Simulation summary

* Au4SiGeO6 (P1): TM (remark: doubtful: it includes the strain energy of another functional's geometry) ΔH_mix relative to Au2GeO3 (Cc) and Au2SiO3 (Cc) 2.685 meV per atom